SevenNet-0 (machine-learned potential) predicts that Sc4Se (Cmce) (remark: without LO-TO splitting) has a highest zone-center phonon of 254 cm-1. DFT-PBEsol gives Ca$_3$MgS$_4$ (Cmmm) a median energy of the optical transitions of 6.175 eV. DFT-PBEsol predicts that AlCaGaPd$_5$ (Cmmm) has a formation energy of -0.7 eV/atom. DFT-r2SCAN gives MgPbSn2Se4 (P2/m) a lattice constant a of 7.268 Å, a lattice constant b of 4.196 Å, a lattice constant c of 7.325 Å, a density of 6.176 g/cm³, a mean distance to the nearest neighbour of 2.914 Å and a β of the conventional cell of 109.2 °.